[an optimally tuned hybrid (PBE-based)] Li3Ag2AuGa4Al2O12 in C2/m: tuned fraction of short-range exact exchange = 28.6 %, position variance ⟨r²⟩ − ⟨r⟩² of the tuning Wannier function = 1.26 Å²
[an optimally tuned hybrid (PBE-based)] LiSr3CdAsS3 in R3m: tuned fraction of short-range exact exchange = 28.7 %, position variance ⟨r²⟩ − ⟨r⟩² of the tuning Wannier function = 3.46 Å²
[an optimally tuned hybrid (PBE-based)] PtGe3O8 in P-42_1m: tuned fraction of short-range exact exchange = 24.1 %, position variance ⟨r²⟩ − ⟨r⟩² of the tuning Wannier function = 0.80 Å²
[an optimally tuned hybrid (PBE-based)] HgGeF6 in R-3: tuned fraction of short-range exact exchange = 40.1 %, position variance ⟨r²⟩ − ⟨r⟩² of the tuning Wannier function = 0.54 Å²